Simulation summary

[LAK on r2SCAN geometries] amorphous In-Ga mixed oxide with a molar In-to-Ga ratio of 1:5, Ga atom (neighbours O at 1.79, 1.83, 1.85 and 1.90 Å; nearest metal Ga at 2.89 Å; 3.77 Å from the defect) at an O vacancy holding one H (charge 0; as H on metal; the missing O was bonded to 1 In and 2 Ga; nearest metals Ga at 1.7 Å, In at 1.9 Å, Ga at 2.3 Å, Ga at 3.3 Å and In at 3.4 Å) (remark: a learned potential made the glass; this form is never the stable one in HSE06): site-projected s spin magnetisation (PAW sphere) = 0.004 electrons, p-orbital spin population in the atom's PAW sphere = 0.004 electrons, local d spin magnetization in the PAW sphere = 0.001 electrons
[DFT (r2SCAN)] a-InGaZnO (In:Ga:Zn = 1:2:1), Zn atom (neighbours O at 2.05, 2.05, 2.06 and 2.37 Å; H at 1.68 Å; nearest metal Ga at 2.92 Å; 1.68 Å from the defect) at an O vacancy holding one H (charge 0; as H on metal; the missing O was bonded to 1 In, 1 Ga and 1 Zn; nearest metals Ga at 1.8 Å, Zn at 2.2 Å, In at 2.5 Å, Zn at 3.2 Å and Ga at 3.2 Å) (remark: a learned potential made the glass; this form is never the stable one in HSE06): site-projected s spin magnetisation (PAW sphere) = 0.010 electrons, p-orbital spin population in the atom's PAW sphere = 0.008 electrons, local d spin magnetization in the PAW sphere = 0.002 electrons
[LAK on r2SCAN geometries] amorphous Ga-Zn mixed oxide with a molar Ga-to-Zn ratio of 1:2, H atom (neighbours Ga at 1.60 Å (which has 3 O); nearest O at 2.73 and 2.73 Å) at an O vacancy holding one H (charge 0; as H on metal; the missing O was bonded to 3 Ga; nearest metals Ga at 1.7 Å, Ga at 1.9 Å, Ga at 2.3 Å, Zn at 3.4 Å and Zn at 3.7 Å) (remark: a learned potential made the glass; it may ionize in a larger cell; this form is never the stable one in HSE06): site-projected s spin magnetisation (PAW sphere) = 0.022 electrons
[HSE06 on r2SCAN geometries] reduced-density amorphous InGaZnO4 (ρ = 5.53 g cm⁻³), Ga atom (neighbours O at 1.82, 1.84 and 1.96 Å; nearest metal Zn at 2.72 Å; 1.62 Å from the defect) with the most spin in its sphere at an O vacancy with one H 2.3 Å away (charge 0; as H on metal; the missing O was bonded to 1 Ga and 2 Zn; the metals nearest to the vacant site are Ga at 1.6 Å, Zn at 2.0 Å, Zn at 2.7 Å, Ga at 3.0 Å and Ga at 3.7 Å) (remark: a learned potential made the glass; the structure isn't a minimum in HSE06; it may ionize in a larger cell; this form is never the stable one in HSE06): site-projected s spin magnetisation (PAW sphere) = 0.131 electrons, p-orbital spin population in the atom's PAW sphere = 0.114 electrons, local d spin magnetization in the PAW sphere = 0.006 electrons
[DFT (r2SCAN)] amorphous In-Ga-Zn oxide (In:Ga:Zn = 1:1:2), O atom (neighbours Ga at 1.86 Å (which has 3 O), Zn at 1.96 Å (4 O), Zn at 2.09 Å (5 O), Zn at 2.10 Å (4 O); 3.26 Å from the defect) at an O vacancy with one H 3.4 Å away (charge 0; as H on metal; the missing O was bonded to 2 Ga and 1 Zn; the metals nearest to the vacant site are Ga at 1.3 Å, Ga at 2.0 Å, Zn at 2.6 Å, Zn at 3.1 Å and Zn at 3.4 Å) (remark: a learned potential made the glass; this form is never the stable one in HSE06): site-projected s spin magnetisation (PAW sphere) = 0.003 electrons, p-orbital spin population in the atom's PAW sphere = 0.059 electrons
[LAK on r2SCAN geometries] amorphous In-Zn mixed oxide with a molar In-to-Zn ratio of 2:1, In atom (neighbours O at 2.11, 2.14 and 2.19 Å; H at 1.91 Å; nearest metal Zn at 3.06 Å; 1.91 Å from the defect) with the most spin in its sphere at an O vacancy with one H 3.6 Å away (charge 0; as H on metal; the missing O was bonded to 3 In; the metals nearest to the vacant site are In at 2.0 Å, In at 2.0 Å, In at 2.7 Å, In at 3.4 Å and In at 3.5 Å) (remark: a learned potential made the glass; it may ionize in a larger cell; this form is never the stable one in HSE06): site-projected s spin magnetisation (PAW sphere) = 0.088 electrons, p-orbital spin population in the atom's PAW sphere = 0.094 electrons, local d spin magnetization in the PAW sphere = 0.000 electrons
[LAK on r2SCAN geometries] amorphous In-Ga mixed oxide with a molar In-to-Ga ratio of 3:1, In atom (neighbours O at 2.09, 2.10, 2.12 and 2.14 Å; nearest metal Ga at 3.00 Å; 2.56 Å from the defect) at an O vacancy with one H 3.9 Å away (charge 0; as H on metal; the missing O was bonded to 1 In and 2 Ga; the metals nearest to the vacant site are Ga at 1.4 Å, In at 2.2 Å, In at 2.5 Å, In at 2.6 Å and In at 3.6 Å) (remark: a learned potential made the glass; this form is never the stable one in HSE06): site-projected s spin magnetisation (PAW sphere) = 0.007 electrons, p-orbital spin population in the atom's PAW sphere = 0.012 electrons, local d spin magnetization in the PAW sphere = 0.007 electrons
[LAK on r2SCAN geometries] a-InGaZnO (In:Ga:Zn = 3:2:1), Ga atom (neighbours O at 1.82, 1.86 and 2.00 Å; nearest metal Zn at 2.55 Å; 1.9 Å from the defect) with the most spin in its sphere at an O vacancy holding one H (charge 0; as H on metal; the missing O was bonded to 1 In, 1 Ga and 2 Zn; nearest metals Zn at 1.9 Å, Ga at 1.9 Å, Zn at 2.4 Å, In at 2.4 Å and Ga at 2.6 Å) (remark: a learned potential made the glass; this form is never the stable one in HSE06): site-projected s spin magnetisation (PAW sphere) = 0.102 electrons, p-orbital spin population in the atom's PAW sphere = 0.122 electrons, local d spin magnetization in the PAW sphere = 0.008 electrons
[HSE06 on r2SCAN geometries] amorphous In-Ga-Zn oxide (In:Ga:Zn = 5:1:3), O atom (neighbours In at 2.02 Å (which has 4 O), In at 2.17 Å (6 O), In at 2.18 Å (6 O); 3.15 Å from the defect) at an O vacancy with one H 2.3 Å away (charge 0; as H on metal; the missing O was bonded to 3 In and 1 Zn; the metals nearest to the vacant site are In at 1.9 Å, In at 2.0 Å, In at 2.7 Å, Zn at 2.7 Å and In at 3.4 Å) (remark: a learned potential made the glass; the structure isn't a minimum in HSE06; this form is never the stable one in HSE06): site-projected s spin magnetisation (PAW sphere) = 0.005 electrons, p-orbital spin population in the atom's PAW sphere = 0.061 electrons
[HSE06 on r2SCAN geometries] amorphous In-Ga mixed oxide with a molar In-to-Ga ratio of 1:2, In atom (neighbours O at 2.09, 2.11, 2.16, 2.18, 2.22 and 2.29 Å; nearest metal Ga at 2.88 Å; 4.66 Å from the defect) at an O vacancy with one H 2.5 Å away (charge 0; as H on metal; the missing O was bonded to 1 In and 3 Ga; the metals nearest to the vacant site are Ga at 1.8 Å, Ga at 2.0 Å, Ga at 2.3 Å, In at 2.6 Å and Ga at 3.2 Å) (remark: a learned potential made the glass; this form is never the stable one in HSE06): site-projected s spin magnetisation (PAW sphere) = 0.002 electrons, p-orbital spin population in the atom's PAW sphere = 0.001 electrons, local d spin magnetization in the PAW sphere = 0.000 electrons
[HSE06 on r2SCAN geometries] amorphous In-Zn mixed oxide with a molar In-to-Zn ratio of 1:1, Zn atom (neighbours O at 1.94, 2.03 and 2.03 Å; H at 1.68 Å; nearest metal In at 2.94 Å; 1.68 Å from the defect) at an O vacancy holding one H (charge 0; as H on metal; the missing O was bonded to 2 In and 1 Zn; nearest metals Zn at 1.9 Å, In at 2.1 Å, In at 2.9 Å, In at 3.2 Å and In at 3.4 Å) (remark: a learned potential made the glass; it may ionize in a larger cell; this form is never the stable one in HSE06): site-projected s spin magnetisation (PAW sphere) = 0.004 electrons, p-orbital spin population in the atom's PAW sphere = 0.005 electrons, local d spin magnetization in the PAW sphere = 0.002 electrons
[LAK on r2SCAN geometries] a-InGaZnO (In:Ga:Zn = 2:1:2), O atom (neighbours Ga at 1.93 Å (which has 4 O), In at 2.20 Å (4 O), In at 2.31 Å (6 O), In at 2.35 Å (6 O); 2.48 Å from the defect) at an O vacancy with one H 3.6 Å away (charge 0; as H on metal; the missing O was bonded to 1 In, 1 Ga and 1 Zn; the metals nearest to the vacant site are In at 1.9 Å, In at 2.0 Å, In at 2.1 Å, In at 3.3 Å and In at 3.8 Å) (remark: a learned potential made the glass; this form is never the stable one in HSE06): site-projected s spin magnetisation (PAW sphere) = 0.007 electrons, p-orbital spin population in the atom's PAW sphere = 0.057 electrons
[DFT (r2SCAN)] a-InGaZnO (In:Ga:Zn = 2:1:3), In atom (neighbours O at 2.12, 2.17, 2.17, 2.23, 2.32 and 2.53 Å; nearest metal In at 3.26 Å; 5.07 Å from the defect) at an O vacancy holding one H (charge 0; as H on metal; the missing O was bonded to 1 In and 2 Zn; nearest metals Zn at 1.9 Å, In at 2.2 Å, Zn at 2.2 Å, In at 2.8 Å and Zn at 3.1 Å) (remark: a learned potential made the glass; it may ionize in a larger cell; this form is never the stable one in HSE06): site-projected s spin magnetisation (PAW sphere) = 0.003 electrons, p-orbital spin population in the atom's PAW sphere = 0.000 electrons, local d spin magnetization in the PAW sphere = 0.000 electrons
[HSE06 on r2SCAN geometries] amorphous In-Zn mixed oxide with a molar In-to-Zn ratio of 1:2, O atom (neighbours Zn at 1.89 Å (which has 4 O), Zn at 1.96 Å (3 O), Zn at 1.99 Å (4 O), In at 2.44 Å (6 O); 3.7 Å from the defect) at an O vacancy holding one H (charge 0; as H on metal; the missing O was bonded to 1 In and 3 Zn; nearest metals Zn at 2.0 Å, Zn at 2.3 Å, Zn at 2.3 Å, In at 2.4 Å and Zn at 2.7 Å) (remark: a learned potential made the glass; it may ionize in a larger cell; this form is never the stable one in HSE06): site-projected s spin magnetisation (PAW sphere) = 0.008 electrons, p-orbital spin population in the atom's PAW sphere = 0.070 electrons
[LAK on r2SCAN geometries] amorphous Ga-Zn mixed oxide with a molar Ga-to-Zn ratio of 5:1, H atom (neighbours Ga at 1.52 Å (which has 3 O); nearest O at 2.62 and 2.70 Å) at an O vacancy holding one H (charge 0; as H on metal; the missing O was bonded to 3 Ga; nearest metals Ga at 1.5 Å, Ga at 2.9 Å, Ga at 3.1 Å, Ga at 3.2 Å and Ga at 3.3 Å) (remark: a learned potential made the glass; this form is never the stable one in HSE06): site-projected s spin magnetisation (PAW sphere) = 0.000 electrons
[LAK on r2SCAN geometries] amorphous In-Zn mixed oxide with a molar In-to-Zn ratio of 1:5, H atom (neighbours Zn at 1.69 Å (which has 3 O), Zn at 1.76 Å (4 O); nearest O at 2.41 and 2.55 Å) at an O vacancy with one H 2.7 Å away (charge 0; as H on metal; the missing O was bonded to 1 In and 2 Zn; the metals nearest to the vacant site are In at 1.7 Å, Zn at 2.2 Å, Zn at 2.5 Å, Zn at 2.6 Å and Zn at 3.1 Å) (remark: a learned potential made the glass; this form is never the stable one in HSE06): site-projected s spin magnetisation (PAW sphere) = 0.015 electrons